Compound  System  Functional  Remark  A(⁹¹Zr) principal value (smallest in magnitude) [MHz]  Intermediate-magnitude principal value of the ⁹¹Zr hyperfine tensor [MHz]  Zirconium-91 principal hyperfine coupling (largest in magnitude) [MHz]
monoclinic ZrO2  Ca_{Zr}, charge -1, spin 1/2, about C1 symmetry, nucleus: Zr with 7 O at 2.05 to 2.26 Å, 4.77 Å from the atom with the most spin  HSE06  this charge is never the stable one; the isotropic part is numerically unsure by about 3 MHz; the isotropic part lacks core polarization  -0.36  -0.39  -2.98